{"formula": "bare α-Al2O3(1-102)", "case": "ordered monolayer of the alcohol C18H38O (R-OH → RO* + H*, R = octadecyl, H* on a surface anion), 4.11 molecules per nm², 1 per cell", "xc": "r2SCAN+rVV10 on rev-vdW-DF2 geometries", "remark": "this kind of calculation missed its lab check; such changes were mostly too negative", "coating-induced work function change Δφ from the vacuum level shift under flat-band conditions [eV]": -0.46}
{"formula": "3C-SiC", "case": "copper incorporated on the silicon sublattice, net spin 3 μB at charge 0 and 2 μB at charge -1", "xc": "HISS + one-dimensional multiphonon theory with HSE06 coupling", "remark": "the spin is unsure; from an extrapolated curve; other routes probably dominate; such values missed their lab check badly, and real capture can be far faster", "direct multiphonon electron capture cross-section at 300 K, charge state 0 [cm²]": 1.5e-19}
{"formula": "rhombohedral LaAlO₃", "case": "chromium incorporated on the aluminum sublattice, in its lowest form at each charge", "xc": "DD-r2SCAN", "remark": "rough, as the host's stress is far from linear; the supercell may bias an open shell's anisotropy; not checked against measurements", "formation energy sensitivity to equibiaxial tensile strain in the (001) plane for the defect with charge 0, ∂E_form/∂ε [meV/%]": -106, "formation energy change per unit tensile strain under [100] uniaxial stress, defect charge 0 [meV/%]": -25}
{"formula": "monoclinic HfO₂", "sg": "P2₁/c", "case": "complex formed by aluminum incorporated on the hafnium sublattice and lutetium incorporated on the hafnium sublattice, charge -1, spin 1/2, about C1 symmetry, nucleus: Lu with 7 O at 2.13 to 2.57 Å, part of the defect, 2.57 Å from the atom with the most spin", "xc": "PBEsol on HSE06 geometries", "remark": "this charge is never the stable one", "net spin within the atom's Voronoi cell [electrons]": 0.013}
{"formula": "amorphous In-Ga-Zn oxide (In:Ga:Zn = 3:2:1)", "case": "O atom (bonded to 2 In and 1 Ga; 3.29 Å from the defect) at interstitial H (charge -1; as a hydroxyl; nearest metals In at 2.6 Å, Zn at 2.6 Å, In at 2.7 Å, Ga at 2.8 Å and Ga at 3.0 Å)", "xc": "DFT (r2SCAN)", "remark": "such values missed their lab check; a learned potential made the glass; it may ionize in a larger cell; metals trap two of the electrons, and in HSE06 such forms are almost never as stable as charge +1", "C_Q(¹⁷O) [MHz]": 4.79, "quadrupolar asymmetry": 0.33}
{"formula": "amorphous In-Ga-O with In:Ga = 1:2", "case": "Ga atom (bonded to 4 O; 3.87 Å from the defect) at interstitial H (charge -1; as H on metal; nearest metals Ga at 1.6 Å, Ga at 2.0 Å, Ga at 2.9 Å, Ga at 3.0 Å and In at 3.1 Å)", "xc": "DFT (r2SCAN)", "remark": "such values missed their lab check; a learned potential made the glass; usually not the lowest form at this charge", "⁷¹Ga C_Q [MHz]": -4.4, "quadrupolar asymmetry": 0.66}
{"formula": "an As vacancy near the interface of pseudomorphic In0.5Ga0.5As on InP(001)", "case": "9.6 Å into the In0.5Ga0.5As from interface 2, at a site bonded to 2 Ga + 2 In", "xc": "hybrid DFT (HSE06)", "remark": "one site in one model; one charge is only metastable; not converged with the cell's size; this method missed its lab check", "(0/-1) charge transition level above the VBM of InP [eV]": 1.15, "conduction band minimum of InP minus the (0/-1) charge transition level [eV]": 0.17, "(-1/-2) charge transition level above the VBM of In₀.₅Ga₀.₅As [eV]": 1.15, "conduction band minimum of In₀.₅Ga₀.₅As minus the (-1/-2) charge transition level [eV]": -0.64, "(-1/-2) charge transition level above the VBM of InP [eV]": 1.61, "conduction band minimum of InP minus the (-1/-2) charge transition level [eV]": -0.29}
{"formula": "W", "sg": "Im-3m", "case": "ordered alloy with Pb on 1 of 16 W sites, neutral W15Pb cell of symmetry Pm-3m", "xc": "DFT (r2SCAN)", "remark": "good to about 1 Å³", "volume change per Pb atom relative to the pure host [Å3]": 5.7}
{"formula": "Si dangling bond back-bonded to two O atoms and one Si atom near the SiO₂/Si₀.₇₅Ge₀.₂₅(110) interface (Si₀.₇₅Ge₀.₂₅ strained to Si)", "case": "1.4 Å into the amorphous SiO2 from interface 1, total charge -1, reaction: Si-H → H in one of that atom's back bonds", "xc": "DFT (r2SCAN)", "remark": "one path at one site in one model; the bonds that change differ from those named; an end point may not be fully relaxed; the reactants have a lower arrangement; the same calculation in HSE06 missed its lab check", "energy of the initial state relative to the neutral passivated site alone and an electron at the conduction edge of Si0.75Ge0.25 [eV]": 2.57}
{"formula": "a single W adatom on Ir(111) under 1.5% of biaxial tension", "xc": "transition-state theory on PBEsol with r2SCAN+rVV10's prefactor", "remark": "not checked against measurements", "adatom hop rate per path along the easy diffusion direction at 25 °C [s⁻¹]": 6.5, "adatom hop rate per path along the easy diffusion direction at 100 °C [s⁻¹]": 1400, "adatom hop rate per path along the easy diffusion direction at 250 °C [s⁻¹]": 670000, "adatom hop rate per path along the easy diffusion direction at 400 °C [s⁻¹]": 2e+07}
{"formula": "RhAl", "sg": "Pm3̄m", "case": "calcium diffusion by exchange with a vacancy, on Al's site, paired with a vacancy of Al", "xc": "PBEsol on r2SCAN geometries", "remark": "the same calculation in r2SCAN missed its lab check; an upper bound", "activation energy of diffusion at a fixed vacancy concentration [eV]": 2.05}
{"formula": "TaN", "sg": "P6̄2m", "case": "osmium diffusion by exchange with a vacancy, on Ta's site, paired with a vacancy of Ta", "xc": "optB86b-vdW on r2SCAN geometries", "remark": "the same calculation in r2SCAN missed its lab check; may not be converged with the cell's size", "activation energy of diffusion at a fixed vacancy concentration [eV]": 3.37}
{"formula": "oxygen interstitial near the heterointerface of an amorphous ZrO₂ film on amorphous Al₂O₃", "case": "0.2 Å into the amorphous Al2O3 from interface 2, bonded to 1 Al + 1 O + 2 Zr at charge 0, bonded to 2 Al + 1 Zr at charge -2", "xc": "hybrid DFT (HSE06)", "remark": "one site in one model; a metastable level; this method missed its lab check; includes rebonding", "ΔQ (0/-1) [amu^½ Å]": 4.2}
{"formula": "bare Si(100), with buckled dimers (p(2×2))", "case": "N atom (bonded to 2 C and Si, and to Si of the surface; one of 2 alike) of intact adsorbed SiH2(NEt2)2, coverage 0.42 per nm²", "xc": "HSE06 ΔSCF on r2SCAN+rVV10 geometries", "remark": "its lab check passed, but had no case like this; partly dissociated, with a bond stretched by over 18%; at best metastable, as a reacted form is lower", "binding energy Eb of the nitrogen 1s level with respect to the vacuum level of the surface without adsorbates (calibrated to one measured line) [eV]": 403.99}
{"formula": "Al(dmap)I adsorbed on Al-terminated Ni2Al3(10-11)", "case": "dmap: 1-dimethylamino-2-propoxide", "xc": "r2SCAN+rVV10//rev-vdW-DF2", "remark": "the same calculation in rev-vdW-DF2 missed its lab check", "formation energy with respect to solid Al and gas-phase CH₄, H₂O, NH₃, HI and H₂ [eV]": 0.43}
{"formula": "aqueous In(OH)₂(H₂O)-PH₂ + OH⁻ reaction (In–P cleavage, InP cluster model)", "case": "4 further explicit waters, etchant at 1 mol/L, hydrolysis", "xc": "r2SCAN-D4/SMD//B3LYP-D4", "remark": "this method missed its lab check; the change with temperature is unreliable; the metal has fewer neighbors than in many solids, so may react far more easily than its film; the metal may hold too few waters; ωB97M-V's barriers on metals are below measured ones", "log10(k_Eyring/s⁻¹) per bond at 80 °C with 1 mol/L etchant": -1.5}
{"formula": "an O vacancy with added 2 H near the interface of amorphous Al2O3 on amorphous SiO2", "case": "0.5 Å into the amorphous SiO2 from interface 1", "xc": "TASK", "remark": "one site in one model; the passivant doesn't stay bonded at the defect; includes a wider rearrangement of the stack; an unsure charge correction; the same calculation in HSE06 missed its lab check", "(+4/+2) charge transition level above the a-Al₂O₃ VBM [eV]": 0.76}
{"formula": "amorphous In-Ga oxide (In:Ga = 1:1)", "case": "O atom (neighbours Ga at 1.94 Å (which has 5 O), Ga at 2.09 Å (6 O), In at 2.22 Å (5 O), In at 2.24 Å (6 O)), defect-free, quenched sample 5, 1 eV broadening, energy scale calibrated to ZnO's measured peak", "xc": "LAK with a full core hole on r2SCAN geometries", "remark": "not checked against measurements; a learned potential made the glass", "absorption cross-section at the only O K-edge peak [Mb]": 1.13}
{"formula": "Ir substituting for one Si atom 4.5 Å below the Si-terminated (101̄1) surface of MoSi₂ in its hexagonal form", "xc": "RPBE on rescaled rev-vdW-DF2 geometries", "remark": "the same calculation in rev-vdW-DF2 missed its lab check on pure metals", "ΔE_sub (Ir from Ir(s), Si to Si(s)) [eV]": 1.71}
{"formula": "ferroelectric LiNbO₃", "case": "rhodium incorporated on the niobium sublattice", "xc": "DFT (r2SCAN)", "closest rhodium–oxygen distance, charge state +2 [Å]": 1.83, "magnitude of the Rh displacement from its lattice site for defect charge +2 [Å]": 0.12, "closest rhodium–oxygen distance, charge state +1 [Å]": 1.85, "magnitude of the Rh displacement from its lattice site for defect charge +1 [Å]": 0.07, "closest rhodium–oxygen distance, charge state -1 [Å]": 1.94, "magnitude of the Rh displacement from its lattice site for defect charge -1 [Å]": 0.13}
{"formula": "amorphous In-Zn oxide (In:Zn = 2:1)", "case": "O atom (of a hydroxyl; neighbours Zn at 1.91 Å (which has 4 O), In at 2.30 Å (6 O); H at 0.976 Å; 0.98 Å from the defect) at interstitial H (charge +1; as a hydroxyl; nearest metals Zn at 2.4 Å, In at 2.6 Å, In at 2.8 Å, In at 2.9 Å and In at 3.0 Å)", "xc": "HSE06 on r2SCAN geometries", "remark": "such values missed their lab check; a learned potential made the glass; the structure isn't a minimum in HSE06; the sign means little, as η is near 1", "C_Q(¹⁷O) [MHz]": 6.14, "quadrupolar asymmetry": 0.78}
{"formula": "β-Si₃N₄", "sg": "P6₃/m", "case": "complex formed by phosphorus incorporated on the silicon sublattice and a nitrogen vacancy defect, on the N site with 3 Si neighbours at a mean 1.74 Å, net spin 1 μB at charge -1 and 0 μB at charge -2", "xc": "DD-r2SCAN", "remark": "one charge is never the lowest (negative U); such values missed their lab check", "vertical emission energy for radiative capture of an electron by the defect in charge state -1 [eV]": 0.64, "optical ionization energy (vertical) for electron detrapping from charge -2 [eV]": 3.54, "vertical emission energy for radiative hole capture at charge state -2 [eV]": 3.41, "vertical hole photoionization energy of the defect in charge state -1 [eV]": 6.31}
{"formula": "Li on Zr's site in amorphous Ni50Zr50", "case": "mean over sites", "xc": "RPBE on r2SCAN geometries", "remark": "not checked against measurements; a learned potential made the glass; only 2 sites gave a value", "formation energy of the substitutional atom, bulk Li and Zr references [eV]": 0.66}
{"formula": "amorphous Ga-Zn oxide (Ga:Zn = 1:2)", "case": "H atom (neighbours Zn at 1.56 Å (which has 3 O); nearest O at 2.56 and 2.58 Å) at an O vacancy holding one H (charge -1; as H on metal; the missing O was bonded to 1 Ga and 2 Zn; nearest metals Zn at 1.5 Å, Ga at 1.6 Å, Zn at 1.9 Å, Ga at 3.2 Å and Zn at 3.2 Å)", "xc": "DFT (r2SCAN)", "remark": "such values missed their lab check, which had only other elements; a learned potential made the glass; metals trap two of the electrons, and in HSE06 such forms are almost never as stable as charge +1", "quadrupolar coupling C_Q(²H) [MHz]": 0.068, "quadrupolar asymmetry": 0.10}